Simulation summary

hybrid DFT (HSE06) gives the point defect V_Ti (q = 0) in IrSiTi (Pnma, No. 62) (simulation box of 24 atoms) (remark: doubtful: the average over energy may be far from the value at the Fermi level itself, and can even change the other way) an electronic DOS in a window of about ±0.4 eV centered on the Fermi energy of 0.387 states/eV per atom.

hybrid DFT (HSE06) gives GeNi4Zn3 (Fmmm, No. 69) an electronic DOS in a window of about ±0.4 eV centered on the Fermi energy of 0.299 states/eV per atom.